Computed values

1. orthorhombic PdPt₅ (Cmmm): r²SCAN density of states within about 0.2 eV of the Fermi energy 1.716 states/eV per atom
2. tetragonal PbMnRb₂S₄ (I4̄2m): HSE (remark: not the ground state) D_calc 4.142 g/cm3, mean NN distance 2.723 Å, a 8.136 Å, c lattice constant 6.799 Å, mean distance d_avg of the 4 nearest atoms from the Pb site 2.500 Å